First-principles data

## Na₃BaYb₂BiSb₂ [Amm2]
r2SCAN+rVV10 results
centroid of the occupied Sb 5p PDOS (EF = 0): -2.36 eV

## Mg3Zn3Ga8 [Immm]
DFT (r2SCAN) results
average Bader volume per Mg atom: 7.1 Å^3
average Bader volume per Zn atom: 16.8 Å^3
average Bader volume per Ga atom: 21.6 Å^3

## CsCuZnS₂ [Cmme]
r2SCAN+rVV10 shifted to the HSE06 gap results
refractive index at 589 nm for light polarized along a: 2.30
index of refraction along b at a wavelength of 589 nm: 2.17
refractive index along the c axis at 589 nm: 2.28

## Ca₃Pt₂Ga₉ [Immm]
DFT (r2SCAN) results
density of states at the Fermi level with spin-orbit coupling: 0.31 per eV per atom